Computed values

scalar-relativistic MP2 predicts that the Si–Xe pair (neutral atoms, isolated) (lowest state found, referenced to the free atoms) (remark: not checked against measurements) has an interaction potential at an internuclear distance of 1 Å of 146.5 eV, an interaction potential at an internuclear distance of 1.1 Å of 103.2 eV, an interaction potential at an internuclear distance of 1.2 Å of 73.40 eV, an interaction potential at an internuclear distance of 1.3 Å of 52.02 eV, an interaction potential at an internuclear distance of 1.4 Å of 36.55 eV and an interaction potential at an internuclear distance of 1.5 Å of 25.46 eV.
RPBE//rev-vdW-DF2 gives the reaction C2* → 2 C* on Si-terminated ZrSi2(021) (axes c < a < b) (remark: a much lower path may exist) an intrinsic activation energy of the surface step, from the adsorbed reactant of 2.01 eV.
r2SCAN + Landauer transport predicts that the CsCl-type NiAl(110) / 12.1 C atoms per nm² / CsCl-type NiAl(110) junction (listed from the bottom up, close-packed rows parallel) (remark: this method missed its lab check on sharp joins of pure metals; an idealized interface) has an AR of 1.38 fΩ m², an average electron reflection coefficient of 58.7 % and a Landauer conductance per unit area of 0.4241 ×10¹⁵ S/m².
ωB97M-V//ωB97X-D3(BJ) gives the gas-phase dissociation SnH2(NH2)⁺ → SnH2⁺ (as loosely held pieces) + NH2 (remark: not checked against measurements) a reaction energy for dissociation at 0 K of 2.89 eV.
HSE06 on r2SCAN geometries predicts that an In atom (bonded to 5 O; to 6 O without the defect; 2.56 Å from the defect) at an O vacancy holding one H (charge +1; as H on metal; the missing O was bonded to 3 In and 1 Ga; nearest metals Ga at 1.9 Å, In at 2.5 Å, In at 2.5 Å, In at 2.6 Å and Ga at 3.3 Å) in low-density amorphous structure of InGaZnO$_4$ at 5.53 grams per cubic centimetre (remark: such values missed their lab check, which had only other elements; a learned potential made the glass) has a quadrupole coupling constant C_Q of ¹¹⁵In of 151 MHz.
PBEsol gives an aluminum vacancy on the (210) face of fcc aluminum (ideal bulk termination) (remark: not checked against measurements; this ideal face wouldn't be stable in equilibrium) a ΔE$_f$ (bulk reference) of 0.04 eV.
rev-vdW-DF2//r2SCAN+rVV10 gives the reaction H* + H* → H2(g) (recombinative desorption) at neighbouring atoms of two dimers in one row (Ge-H and Ge-H) on H-terminated Ge(001)-(2×1) with a single B atom as the dimer partner of the first atom (B site unoccupied by H, 2.56 nm² periodic cell) (remark: not checked against measurements) an energy change of reaction, final state = separated products of 1.04 eV, a ΔE$_{rxn}$ (adsorbed products, before desorption) of 0.98 eV and a ΔE$_{des}$ of the gaseous product of 0.05 eV.
HSE06 on r2SCAN geometries gives an O atom (bonded to 2 In and 2 Zn at 1.91 to 2.16 Å) in amorphous 4:2:3 indium-gallium-zinc oxide (defect-free, melt-quenched sample 4) (remark: such values missed their lab check; a learned potential made the glass) a ¹⁷O C_Q of -1.60 MHz.
LAK predicts that KIn$_4$ (I4/mmm) (r2SCAN-relaxed structure) has a ⟨v$_F$⟩ of 10.4 ×10⁵ m/s.
r2SCAN+rVV10 gives one CH4 molecule in amorphous SiO$_2$ structure of typical density obtained via bond-switching moves (guest at the saddle point in one glass model's migration bottleneck, inside a ring with 7 Si and 7 O members, centred 2.22 Å from the nearest atom before gas insertion, tightest contact H to O 2.11 Å) (remark: the glass is a bond-switching model) a rigid-host harmonic frequency ω of guest mode 13 (in descending order of frequency) of 330 1/cm and a rigid-host harmonic frequency ω of guest mode 14 (in descending order of frequency) of 310 1/cm.
optB88-vdW//rev-vdW-DF2 predicts that the elementary step SiI$_2$* + * → SiI* + I* on tetragonal MoSi$_2$(112) with Si termination (remark: the same calculation in rev-vdW-DF2 missed its lab check) has a transition-state energy referenced to the vapor-phase reactant of -2.31 eV.
rev-vdW-DF2 predicts that AlEt3 adsorbed on bare NiSi(010), in the setting Pnma, whose b is the shortest axis (intact molecule, surface coverage 0.89 nm^-2) (remark: not checked against measurements; may include a relaxation of the slab itself; the thin slab distorts; counts from the monomer, though the vapour can be largely dimers; the surface is metastable, as it has a lower form; at best metastable, as a reacted form is lower in r2SCAN+rVV10) has an adsorption energy (negative if bound) of -1.49 eV.
r2SCAN with semicore states gives an O atom (bonded to 1 In and 2 Ga at 1.83 to 2.33 Å) in amorphous 2:2:1 indium-gallium-zinc oxide (defect-free, melt-quenched sample 2) (remark: such values missed their lab check; a learned potential made the glass) a ¹⁷O C_Q of -4.75 MHz.
LDA predicts that Ce-doped t-Hf$_{0.5}$Zr$_{0.5}$O$_2$ (P42/nmc, 18.8% Ce on cation sites) (zero pressure, one Hf$_{13}$Zr$_{13}$Ce$_6$O$_{64}$ SQS) (remark: not checked against measurements; the tetragonal cell is distorted, and is tetragonal only on average) has an average high-frequency dielectric constant ε$_∞$ of 5.89.
B2GP-PLYP-D3(BJ)//ωB97X-D3(BJ) gives the gas-phase dissociative ionization e⁻ + MoCp(allyl)(CO)2 → MoCp(CO)2⁺ + allyl + 2 e⁻ (remark: not checked against measurements; a ground state's spin is unsure) an E$_{th}$ (thermochemical, 0 K) of 10.73 eV.
transition-state theory on CCSD(T)//PBE0-D3(BJ) predicts that the gas-phase reaction InH2(hmds) → InH + SiMe3(NHSiMe3) (hmds: bis(trimethylsilyl)amido) (remark: not checked against measurements) has a log10 of the high-pressure-limit unimolecular rate constant k∞ in s⁻¹ at 200 °C of -7.2, a log10 of the high-pressure-limit unimolecular rate constant k∞ in s⁻¹ at 300 °C of -3.7 and a log10 of the high-pressure-limit unimolecular rate constant k∞ in s⁻¹ at 400 °C of -1.1.